Simulation summary

- In2GaAlO6 in R3: MACE-MPA-0 (machine-learned potential) shear modulus (Hill average) 81.03 GPa, Young's modulus (Hill average) 211.3 GPa, elastic constant C11 309.4 GPa, elastic constant C12 138.9 GPa, elastic constant C13 107.4 GPa, elastic constant C33 293.8 GPa
- C12 Ca1 La1 in #123, on the lattice of SrLaC12: LDA density of states within about 0.4 eV of the Fermi level 0.692 states/eV per atom
- S3 Si1 Zn1 in #161, -1% uniaxial strain along [0001]: PBE volume 17.2 Å³/atom
- Bi1 S1 Sb1 Te2, 2D sheet: HSE06@PBE (remark: doubtful) ionization energy 5.20 eV
- Ca1 Co2 O4 in #63: r²SCAN energy relative to the Pnma structure 119.7 meV/atom
- alpha-LiAlO2 in R-3m, +2.4% biaxial strain in the (0001) plane: PBEsol energy relative to the unstrained cell 12.97 meV/atom, mean in-plane stress, positive in tension 10.75 GPa
- Bi2 In1 S9 Sb3, 2D sheet: revPBE (remark: doubtful: it includes the strain energy of another functional's geometry) energy of formation -0.26 eV/atom
- Al4 Cu1 Ru1 in #123, +6.75% shear strain between [100] and [001]: PET-OMAD-S (machine-learned potential) energy relative to the unstrained cell 12.20 meV/atom, shear stress 3.615 GPa
- Ag1 Ge1 Zr1 in #139, -0.5% uniaxial strain along [110]: PBEsol mean transverse strain 0.088 %
- Bi3 Sb2 Te5 in #166: r²SCAN density of states within about 0.2 eV of the Fermi level 0.540 states/eV per atom
- Te2 W1, 2D sheet: LAK ionization energy 4.63 eV
- ordered MoS0.5Se1.5 in #187, -1.5% biaxial strain in the (0001) plane: PBE+D3(BJ) lattice constant a 3.196 Å, lattice constant c 25.28 Å, density 6.845 g/cm³, mean distance to the nearest neighbour 2.477 Å, shortest distance from Mo to its first shell of neighbours 2.401 Å, longest distance from Mo to its first shell of neighbours 2.520 Å